1. Rh2CoBi (I4/mmm): HSE06 (remark: doubtful: it relaxed to a cell whose proportions differ from the given one's by over 8%; without LO-TO splitting) top optical phonon 192 cm-1